Computed values

solid Cu(S2CNMe2)2, molecular crystal, space group C2/c, 4 formula units per primitive cell
functional: rev-vdW-DF2
average Cu-S bond distance: 2.346 Å
minimum intermolecular S–H distance: 2.70 Å
minimum intermolecular S–C distance: 3.40 Å
nearest S–S distance between neighbouring molecules: 3.60 Å
minimum intermolecular Cu–S distance: 2.61 Å